First-principles data

With LAK on r2SCAN geometries, we obtain for an In atom (bonded to 5 O at 2.04 to 2.57 Å) in amorphous In-Ga oxide (In:Ga = 3:1) (defect-free, quenched sample 4) (remark: such values missed their lab check, which had only other elements; a learned potential made the glass; the sign means little, as η is near 1) a ¹¹⁵In NQCC (C_Q) of 351 MHz.

With r²SCAN, we obtain for an In atom (bonded to 6 O; 3.54 Å from the defect) at an O vacancy (charge +2; the missing O was bonded to 1 In and 2 Ga; nearest metals Ga at 2.2 Å, In at 2.3 Å, Ga at 2.4 Å, Ga at 3.4 Å and Zn at 3.5 Å) in amorphous In-Ga-Zn oxide (In:Ga:Zn = 2:3:1) (remark: such values missed their lab check, which had only other elements; a learned potential made the glass) a ¹¹⁵In NQCC (C_Q) of -99 MHz and an EFG asymmetry parameter η of 0.77.

With r²SCAN, we obtain for an In atom (neighbours O at 2.06, 2.09, 2.12, 2.15 and 2.17 Å; nearest metal In at 3.23 Å; 3.88 Å from the defect) at interstitial H (charge +1; as a hydroxyl; nearest metals Ga at 2.4 Å, In at 2.6 Å, In at 2.9 Å, In at 3.1 Å and In at 3.3 Å) in amorphous mixed oxide of indium, gallium and zinc in the atomic proportions 10:1:1 (remark: such values missed their lab check, which had only other elements; a learned potential made the glass; includes a lasting rearrangement of the glass) a ¹¹⁵In NQCC (C_Q) of 194 MHz and an EFG asymmetry parameter η of 0.43.

Calculations on an In atom (bonded to 4 O; to 5 O without the defect; 2.62 Å from the defect) at an O vacancy (charge +2; the missing O was bonded to 4 In; nearest metals In at 2.2 Å, In at 2.5 Å, In at 2.6 Å, In at 2.6 Å and Zn at 2.9 Å) in amorphous indium-zinc oxide (1:3 In:Zn) with LAK on r2SCAN geometries (remark: such values missed their lab check, which had only other elements; a learned potential made the glass) yield a ¹¹⁵In NQCC (C_Q) of 366 MHz.